Relaxed structures from a DFT study of Cr on Pt's site at the 1/2⟨110⟩ 60° dislocation in Pt (Fm-3m)

They can include metastable forms and reference structures, such as a clean host or a free molecule. Learned potentials proposed many of the starting structures, and made any amorphous part.

The defect in the dipole's cell (CrPt629, net moment 1.8 μB), relaxed in PBEsol with the first 417 atoms held:
630
Lattice="42.2779 0 -0.6929 1.1936 27.1104 0.6847 0 0 8.3149" pbc="T T T"
Pt 19.886 1.14 -0.294
Pt 40.86 10.074 -0.264
Pt 42.398 12.442 -0.335
Pt 14.929 1.365 -0.198
Pt 28.166 5.28 -0.194
Pt 23.306 5.441 -0.23
Pt 25.012 7.633 -0.173
Pt 39.349 7.726 -0.17
Pt 36.134 9.88 -0.16
Pt 41.211 3.319 -0.053
Pt 37.839 5.403 -0.083
Pt 29.799 7.508 -0.136
Pt 34.577 7.553 -0.115
Pt 31.403 9.778 -0.118
Pt 26.667 9.852 -0.117
Pt 23.578 12.271 -0.046
Pt 20.491 14.74 0.061
Pt 22.11 16.962 0.119
Pt 6.497 8.136 0.16
Pt 19.104 19.406 0.208
Pt 20.867 21.591 0.25
Pt 3.283 10.302 0.276
Pt 22.611 23.738 0.27
Pt 1.832 7.935 0.397
Pt 19.376 26.111 0.375
Pt 3.902 3.552 0.641
Pt 0.425 5.613 0.55
Pt 2.385 1.282 0.67
Pt 5.384 5.79 0.67
Pt 7.409 1.505 0.841
Pt 22.359 1.022 1.047
Pt 17.409 1.259 1.143
Pt 24.053 3.176 1.091
Pt 12.444 1.446 1.191
Pt 19.124 3.394 1.151
Pt 9.064 3.68 1.159
Pt 30.59 5.237 1.244
Pt 25.738 5.352 1.16
Pt 20.866 5.542 1.173
Pt 15.929 5.752 1.247
Pt 27.405 7.556 1.227
Pt 22.625 7.728 1.214
Pt 41.734 7.829 1.162
Pt 38.498 9.97 1.181
Pt 14.135 3.605 1.255
Pt 35.419 5.313 1.308
Pt 40.266 5.507 1.277
Pt 10.762 5.854 1.346
Pt 32.19 7.507 1.269
Pt 36.963 7.631 1.253
Pt 17.899 7.949 1.26
Pt 13.284 8.148 1.343
Pt 29.034 9.793 1.27
Pt 33.769 9.811 1.255
Pt 24.306 9.941 1.27
Pt 19.616 10.17 1.302
Pt 25.925 12.167 1.324
Pt 42.171 1.156 1.377
Pt 8.763 8.133 1.436
Pt 14.958 10.408 1.369
Pt 21.236 12.392 1.36
Pt 16.558 12.638 1.411
Pt 22.828 14.614 1.423
Pt 2.049 26.11 1.411
Pt 7.009 26.345 1.436
Pt 10.299 10.499 1.458
Pt 11.866 12.784 1.473
Pt 18.149 14.861 1.467
Pt 13.451 15.044 1.499
Pt 8.742 15.061 1.545
Pt 19.773 17.083 1.526
Pt 15.062 17.283 1.539
Pt 10.327 17.362 1.539
Pt 7.154 19.589 1.536
Pt 3.893 21.74 1.505
Pt 8.726 21.892 1.52
Pt 5.439 24.047 1.453
Pt 5.625 10.413 1.583
Pt 7.17 12.741 1.56
Pt 4.032 14.919 1.631
Pt 5.595 17.263 1.58
Pt 21.477 19.298 1.577
Pt 2.381 19.417 1.591
Pt 16.719 19.502 1.596
Pt 11.931 19.631 1.558
Pt 13.566 21.857 1.617
Pt 10.327 24.161 1.561
Pt 4.186 8.041 1.68
Pt 0.937 10.184 1.742
Pt 2.468 12.557 1.679
Pt 18.426 21.693 1.653
Pt 20.14 23.853 1.695
Pt 15.229 24.049 1.711
Pt 21.849 25.993 1.715
Pt 11.971 26.372 1.709
Pt 16.908 26.219 1.792
Pt 2.878 5.714 1.933
Pt 1.406 3.435 2.005
Pt 4.893 1.414 2.082
Pt 6.46 3.672 2.175
Pt 42.398 12.442 2.437
Pt 19.886 1.14 2.478
Pt 9.943 1.492 2.474
Pt 21.594 3.28 2.498
Pt 23.306 5.441 2.541
Pt 40.859 10.074 2.507
Pt 14.929 1.365 2.573
Pt 16.637 3.508 2.587
Pt 28.166 5.28 2.577
Pt 18.411 5.65 2.59
Pt 8.079 5.824 2.644
Pt 29.799 7.508 2.636
Pt 25.012 7.633 2.599
Pt 39.349 7.726 2.602
Pt 20.252 7.835 2.617
Pt 36.134 9.88 2.612
Pt 41.211 3.319 2.719
Pt 11.615 3.668 2.662
Pt 37.839 5.403 2.688
Pt 13.394 5.828 2.683
Pt 34.577 7.553 2.657
Pt 15.576 8.061 2.684
Pt 31.403 9.778 2.654
Pt 26.667 9.852 2.654
Pt 21.955 10.049 2.667
Pt 17.285 10.295 2.717
Pt 23.578 12.271 2.726
Pt 11.017 8.177 2.773
Pt 12.629 10.482 2.798
Pt 18.898 12.518 2.77
Pt 14.214 12.732 2.826
Pt 20.491 14.74 2.833
Pt 2.986 23.939 2.84
Pt 4.534 26.236 2.789
Pt 6.497 8.136 2.932
Pt 7.97 10.47 2.898
Pt 9.519 12.784 2.899
Pt 15.803 14.967 2.87
Pt 11.096 15.078 2.904
Pt 22.11 16.962 2.891
Pt 17.423 17.193 2.923
Pt 7.96 17.331 2.938
Pt 12.695 17.344 2.923
Pt 4.767 19.512 2.939
Pt 9.541 19.634 2.925
Pt 6.312 21.83 2.886
Pt 11.142 21.902 2.95
Pt 7.883 24.131 2.87
Pt 9.486 26.403 2.935
Pt 3.283 10.302 3.048
Pt 4.817 12.664 3.001
Pt 6.387 15.004 2.968
Pt 3.231 17.173 3.01
Pt 19.104 19.406 2.98
Pt 14.325 19.58 2.967
Pt 20.867 21.591 3.021
Pt 15.994 21.783 3.035
Pt 22.611 23.738 3.042
Pt 12.779 24.121 3.044
Pt 1.679 14.814 3.077
Pt 17.681 23.958 3.103
Pt 19.376 26.111 3.147
Pt 1.832 7.935 3.169
Pt 14.443 26.308 3.173
Pt 0.425 5.613 3.322
Pt 2.385 1.282 3.441
Pt 3.902 3.552 3.412
Pt 5.385 5.79 3.442
Pt 7.409 1.505 3.613
Pt 22.359 1.022 3.818
Pt 17.409 1.259 3.915
Pt 24.053 3.176 3.863
Pt 19.124 3.394 3.923
Pt 9.064 3.68 3.931
Pt 25.738 5.352 3.931
Pt 20.866 5.543 3.944
Pt 41.734 7.829 3.933
Pt 12.444 1.446 3.963
Pt 14.135 3.605 4.027
Pt 30.59 5.237 4.016
Pt 40.266 5.507 4.048
Pt 15.929 5.752 4.018
Pt 32.19 7.507 4.04
Pt 27.405 7.556 3.998
Pt 36.963 7.631 4.025
Pt 22.625 7.728 3.986
Pt 17.9 7.949 4.032
Pt 29.034 9.793 4.042
Pt 33.769 9.811 4.026
Pt 24.306 9.941 4.042
Pt 38.498 9.97 3.953
Pt 42.171 1.156 4.149
Pt 35.419 5.313 4.079
Pt 10.763 5.854 4.118
Pt 13.284 8.148 4.114
Pt 19.616 10.17 4.074
Pt 14.958 10.408 4.14
Pt 25.925 12.167 4.095
Pt 21.236 12.392 4.132
Pt 8.763 8.133 4.208
Pt 10.299 10.499 4.23
Pt 16.558 12.638 4.183
Pt 11.866 12.784 4.245
Pt 22.828 14.614 4.195
Pt 18.149 14.861 4.239
Pt 5.439 24.047 4.225
Pt 2.049 26.11 4.182
Pt 7.009 26.345 4.208
Pt 7.17 12.741 4.331
Pt 13.451 15.044 4.271
Pt 8.742 15.061 4.316
Pt 19.773 17.083 4.298
Pt 15.062 17.283 4.311
Pt 10.327 17.362 4.311
Pt 21.477 19.298 4.349
Pt 7.153 19.589 4.308
Pt 11.931 19.631 4.33
Pt 3.893 21.74 4.277
Pt 8.726 21.892 4.292
Pt 10.327 24.161 4.332
Pt 5.625 10.413 4.355
Pt 2.468 12.557 4.45
Pt 4.032 14.919 4.403
Pt 5.595 17.263 4.352
Pt 2.381 19.417 4.362
Pt 16.719 19.502 4.367
Pt 18.426 21.693 4.425
Pt 13.566 21.857 4.389
Pt 4.186 8.041 4.452
Pt 0.937 10.184 4.514
Pt 20.14 23.853 4.467
Pt 15.229 24.049 4.482
Pt 21.849 25.992 4.487
Pt 11.971 26.372 4.48
Pt 16.908 26.219 4.564
Pt 2.878 5.714 4.705
Pt 1.406 3.435 4.777
Pt 4.894 1.414 4.854
Pt 6.46 3.672 4.947
Pt 19.886 1.14 5.25
Pt 9.943 1.492 5.246
Pt 42.398 12.442 5.208
Pt 14.929 1.365 5.345
Pt 21.594 3.28 5.27
Pt 28.166 5.28 5.349
Pt 23.306 5.441 5.313
Pt 40.859 10.074 5.279
Pt 16.638 3.508 5.359
Pt 11.615 3.668 5.433
Pt 18.412 5.65 5.362
Pt 8.079 5.824 5.416
Pt 29.799 7.508 5.408
Pt 25.012 7.633 5.37
Pt 34.577 7.553 5.428
Pt 39.349 7.726 5.373
Pt 20.252 7.835 5.389
Pt 31.403 9.778 5.425
Pt 26.667 9.852 5.426
Pt 36.134 9.88 5.384
Pt 21.955 10.049 5.439
Pt 41.211 3.319 5.491
Pt 37.839 5.403 5.46
Pt 13.394 5.828 5.455
Pt 15.576 8.061 5.456
Pt 11.017 8.177 5.545
Pt 17.285 10.295 5.489
Pt 23.578 12.271 5.498
Pt 18.898 12.518 5.542
Pt 12.629 10.482 5.569
Pt 14.214 12.732 5.597
Pt 20.491 14.74 5.604
Pt 15.803 14.967 5.641
Pt 2.986 23.939 5.612
Pt 7.883 24.131 5.642
Pt 4.534 26.236 5.56
Pt 6.497 8.136 5.703
Pt 7.97 10.47 5.67
Pt 9.519 12.784 5.67
Pt 6.387 15.004 5.739
Pt 11.096 15.078 5.675
Pt 22.11 16.962 5.663
Pt 17.423 17.193 5.695
Pt 7.96 17.331 5.71
Pt 12.695 17.344 5.695
Pt 4.767 19.512 5.711
Pt 9.541 19.634 5.697
Pt 14.325 19.58 5.739
Pt 6.312 21.83 5.658
Pt 11.142 21.902 5.722
Pt 9.486 26.403 5.706
Pt 3.283 10.302 5.819
Pt 4.817 12.664 5.772
Pt 1.679 14.814 5.848
Pt 3.231 17.173 5.782
Pt 19.104 19.406 5.751
Pt 20.867 21.591 5.793
Pt 15.994 21.783 5.807
Pt 22.61 23.738 5.813
Pt 12.779 24.121 5.815
Pt 1.832 7.935 5.94
Pt 17.68 23.958 5.875
Pt 19.376 26.111 5.919
Pt 14.443 26.308 5.944
Pt 0.425 5.613 6.093
Pt 2.385 1.282 6.213
Pt 3.902 3.552 6.184
Pt 5.385 5.79 6.213
Pt 7.409 1.505 6.384
Pt 22.359 1.022 6.59
Pt 24.053 3.176 6.634
Pt 17.409 1.259 6.687
Pt 12.444 1.446 6.735
Pt 19.124 3.394 6.695
Pt 9.064 3.68 6.702
Pt 25.738 5.352 6.703
Pt 20.866 5.543 6.716
Pt 41.734 7.829 6.705
Pt 38.498 9.97 6.725
Pt 14.135 3.605 6.798
Pt 30.59 5.237 6.788
Pt 40.266 5.507 6.82
Pt 15.929 5.752 6.79
Pt 32.19 7.507 6.812
Pt 27.405 7.556 6.77
Pt 36.963 7.631 6.797
Pt 22.625 7.728 6.758
Pt 17.9 7.949 6.803
Pt 29.034 9.793 6.814
Pt 33.769 9.811 6.798
Pt 24.306 9.941 6.814
Pt 19.616 10.17 6.846
Pt 42.171 1.156 6.921
Pt 35.419 5.313 6.851
Pt 10.762 5.854 6.889
Pt 13.284 8.148 6.886
Pt 14.958 10.408 6.912
Pt 25.925 12.167 6.867
Pt 21.236 12.392 6.904
Pt 8.763 8.133 6.98
Pt 10.299 10.499 7.002
Pt 16.558 12.638 6.954
Pt 11.866 12.784 7.017
Pt 22.828 14.614 6.966
Pt 18.149 14.861 7.011
Pt 13.451 15.044 7.042
Pt 3.893 21.74 7.048
Pt 5.439 24.047 6.996
Pt 2.049 26.11 6.954
Pt 7.009 26.345 6.979
Pt 5.625 10.413 7.126
Pt 7.17 12.741 7.103
Pt 8.742 15.061 7.088
Pt 19.773 17.083 7.07
Pt 5.595 17.263 7.123
Pt 15.062 17.283 7.083
Pt 10.327 17.362 7.083
Pt 21.477 19.298 7.12
Pt 2.381 19.417 7.134
Pt 16.719 19.502 7.139
Pt 7.153 19.589 7.08
Pt 11.931 19.631 7.101
Pt 8.726 21.892 7.063
Pt 10.327 24.161 7.104
Pt 4.186 8.041 7.224
Pt 2.468 12.557 7.222
Pt 4.032 14.919 7.174
Pt 18.426 21.693 7.196
Pt 13.566 21.857 7.16
Pt 20.14 23.853 7.239
Pt 0.937 10.184 7.286
Pt 15.229 24.049 7.254
Pt 21.849 25.992 7.259
Pt 16.908 26.219 7.336
Pt 11.971 26.372 7.252
Pt 1.406 3.435 7.549
Pt 2.878 5.714 7.477
Pt 4.893 1.414 7.625
Pt 6.46 3.672 7.718
Pt 9.943 1.492 8.018
Pt 21.594 3.28 8.042
Pt 16.637 3.508 8.131
Pt 18.411 5.65 8.134
Pt 11.615 3.668 8.205
Pt 8.079 5.824 8.187
Pt 13.393 5.828 8.227
Pt 20.252 7.835 8.16
Pt 15.576 8.061 8.227
Pt 21.955 10.049 8.211
Pt 11.017 8.177 8.317
Pt 17.285 10.295 8.261
Pt 12.629 10.482 8.341
Pt 18.898 12.518 8.314
Pt 4.533 26.236 8.332
Pt 7.97 10.47 8.442
Pt 14.214 12.732 8.369
Pt 9.519 12.784 8.442
Pt 15.803 14.967 8.413
Pt 11.096 15.078 8.447
Pt 6.312 21.83 8.429
Pt 2.986 23.939 8.384
Pt 7.883 24.131 8.414
Pt 4.817 12.664 8.544
Pt 6.387 15.004 8.511
Pt 17.423 17.193 8.467
Pt 7.96 17.331 8.482
Pt 12.695 17.344 8.467
Pt 4.767 19.512 8.483
Pt 9.541 19.634 8.468
Pt 14.325 19.58 8.511
Pt 11.142 21.902 8.493
Pt 9.485 26.403 8.478
Pt 1.679 14.814 8.62
Pt 3.231 17.173 8.554
Pt 15.994 21.783 8.578
Pt 17.68 23.958 8.647
Pt 12.779 24.121 8.587
Pt 14.443 26.308 8.716
Pt 24.829 0.911 -0.366
Pt 29.762 0.762 -0.285
Pt 26.504 3.083 -0.285
Pt 39.259 14.587 -0.257
Pt 37.696 12.225 -0.211
Pt 31.402 2.982 -0.147
Pt 33.005 5.251 -0.1
Pt 28.278 12.092 -0.077
Pt 32.987 12.086 -0.124
Pt 29.863 14.351 -0.051
Pt 34.557 14.412 -0.138
Pt 34.722 0.802 -0.034
Pt 39.684 1.028 0.01
Pt 36.294 3.098 -0.035
Pt 25.169 14.496 0.011
Pt 31.433 16.652 -0.033
Pt 32.958 19.092 -0.013
Pt 26.768 16.727 0.055
Pt 28.435 18.989 0.087
Pt 31.065 21.276 0.083
Pt 23.827 19.185 0.163
Pt 25.812 21.384 0.177
Pt 27.612 23.523 0.173
Pt 29.304 25.677 0.243
Pt 32.688 23.441 0.262
Pt 24.328 25.874 0.279
Pt 34.314 25.643 0.544
Pt 36.293 21.356 0.655
Pt 37.798 23.59 0.741
Pt 39.336 25.855 0.74
Pt 42.794 23.822 0.777
Pt 41.295 21.53 0.858
Pt 27.294 0.818 1.029
Pt 39.893 19.209 1.019
Pt 40.049 12.33 1.115
Pt 41.607 14.703 1.063
Pt 38.442 16.837 1.149
Pt 32.24 0.746 1.239
Pt 28.95 3.017 1.15
Pt 35.34 12.139 1.224
Pt 36.909 14.477 1.193
Pt 33.847 3.013 1.313
Pt 30.634 12.062 1.289
Pt 32.211 14.365 1.294
Pt 33.755 16.685 1.296
Pt 35.23 19.003 1.273
Pt 37.2 0.908 1.394
Pt 38.748 3.203 1.352
Pt 27.514 14.403 1.368
Pt 29.099 16.653 1.397
Pt 30.701 18.959 1.43
Pt 24.441 16.838 1.477
Pt 26.147 19.075 1.514
Pt 28.342 21.305 1.518
Pt 33.651 21.307 1.517
Pt 30.136 23.454 1.547
Pt 23.319 21.484 1.603
Pt 25.099 23.625 1.607
Pt 26.813 25.762 1.626
Pt 0.868 17.071 1.684
Pt 31.792 25.647 1.732
Pt 35.254 23.48 1.962
Pt 36.832 25.734 2.08
Pt 41.837 25.983 2.12
Pt 38.837 21.43 2.225
Pt 40.319 23.704 2.174
Pt 42.272 19.315 2.333
Pt 24.829 0.911 2.405
Pt 29.755 0.776 2.487
Pt 26.504 3.083 2.487
Pt 39.259 14.586 2.515
Pt 40.79 16.961 2.451
Pt 37.543 19.096 2.517
Pt 31.403 2.984 2.625
Pt 32.986 12.083 2.648
Pt 37.696 12.222 2.562
Pt 34.558 14.4 2.635
Pt 36.098 16.73 2.615
Pt 34.723 0.804 2.737
Pt 36.295 3.097 2.735
Pt 33.005 5.251 2.671
Pt 28.278 12.093 2.694
Pt 29.864 14.354 2.72
Pt 31.43 16.644 2.738
Pt 39.687 1.032 2.781
Pt 25.169 14.496 2.782
Pt 26.768 16.727 2.826
Pt 32.958 19.022 2.774
Pt 28.435 18.987 2.858
Pt 23.826 19.184 2.936
Pt 30.998 21.278 2.866
Pt 1.464 21.637 2.912
Pt 27.608 23.521 2.947
Pt 25.796 21.383 2.951
Pt 29.302 25.676 3.019
Pt 32.689 23.446 3.053
Pt 24.328 25.873 3.051
Pt 34.318 25.65 3.314
Pt 36.333 21.361 3.438
Pt 37.831 23.597 3.514
Pt 42.8 23.824 3.55
Pt 39.351 25.862 3.511
Pt 41.308 21.531 3.629
Pt 27.294 0.82 3.802
Pt 41.607 14.703 3.834
Pt 39.893 19.212 3.793
Pt 28.951 3.017 3.925
Pt 40.048 12.33 3.887
Pt 38.442 16.842 3.922
Pt 32.245 0.748 4.009
Pt 35.34 12.138 3.998
Pt 36.91 14.477 3.964
Pt 35.229 19.016 4.044
Pt 33.849 3.015 4.085
Pt 38.75 3.205 4.123
Pt 30.633 12.062 4.061
Pt 27.514 14.403 4.14
Pt 32.211 14.362 4.067
Pt 33.757 16.681 4.071
Pt 37.208 0.913 4.167
Pt 29.098 16.653 4.17
Pt 24.44 16.838 4.248
Pt 30.698 18.961 4.202
Pt 26.147 19.075 4.285
Pt 28.364 21.308 4.289
Pt 30.155 23.453 4.329
Pt 33.724 21.33 4.411
Pt 23.324 21.485 4.378
Pt 25.103 23.625 4.381
Pt 26.814 25.762 4.398
Pt 0.868 17.071 4.456
Pt 31.801 25.649 4.497
Pt 35.296 23.51 4.725
Pt 40.32 23.704 4.947
Pt 36.852 25.746 4.852
Pt 41.839 25.984 4.894
Pt 38.841 21.432 5
Pt 42.271 19.317 5.106
Pt 24.829 0.911 5.177
Pt 40.791 16.961 5.222
Pt 29.766 0.762 5.259
Pt 26.504 3.083 5.259
Pt 37.696 12.225 5.334
Pt 39.259 14.588 5.287
Pt 37.534 19.111 5.296
Pt 31.403 2.982 5.397
Pt 33.005 5.251 5.443
Pt 32.987 12.085 5.42
Pt 34.557 14.41 5.406
Pt 36.099 16.737 5.386
Pt 34.73 0.809 5.51
Pt 36.296 3.1 5.507
Pt 28.278 12.092 5.466
Pt 29.864 14.353 5.492
Pt 31.43 16.647 5.51
Pt 32.953 19.041 5.548
Pt 39.687 1.03 5.553
Pt 25.169 14.496 5.554
Pt 26.768 16.727 5.598
Pt 28.434 18.988 5.628
Pt 31.107 21.279 5.639
Pt 23.828 19.185 5.707
Pt 25.824 21.386 5.722
Pt 1.464 21.637 5.686
Pt 27.62 23.524 5.717
Pt 32.738 23.432 5.847
Pt 29.307 25.678 5.788
Pt 24.329 25.873 5.822
Pt 34.329 25.66 6.088
Pt 36.263 21.365 6.212
Pt 37.8 23.584 6.292
Pt 42.794 23.822 6.322
Pt 39.341 25.856 6.285
Pt 41.295 21.531 6.403
Pt 27.296 0.82 6.573
Pt 41.607 14.703 6.606
Pt 39.891 19.211 6.563
Pt 28.953 3.014 6.694
Pt 40.049 12.33 6.659
Pt 36.909 14.483 6.736
Pt 38.443 16.843 6.69
Pt 32.245 0.746 6.783
Pt 30.634 12.062 6.832
Pt 35.34 12.143 6.769
Pt 32.211 14.367 6.839
Pt 33.755 16.701 6.846
Pt 35.218 19.04 6.824
Pt 37.208 0.915 6.938
Pt 33.849 3.015 6.857
Pt 38.75 3.205 6.895
Pt 27.515 14.403 6.911
Pt 29.099 16.654 6.942
Pt 24.441 16.838 7.02
Pt 30.693 18.961 6.972
Pt 26.148 19.075 7.057
Pt 28.389 21.308 7.059
Cr 33.655 21.312 7.111
Pt 23.328 21.485 7.147
Pt 30.147 23.451 7.091
Pt 25.104 23.625 7.15
Pt 0.868 17.071 7.227
Pt 26.815 25.763 7.169
Pt 31.802 25.637 7.267
Pt 35.21 23.451 7.499
Pt 36.832 25.738 7.623
Pt 40.307 23.701 7.718
Pt 41.833 25.982 7.665
Pt 38.818 21.429 7.768
Pt 42.27 19.316 7.877
Pt 40.79 16.961 7.994
Pt 37.538 19.095 8.061
Pt 36.099 16.734 8.156
Pt 1.461 21.637 8.456
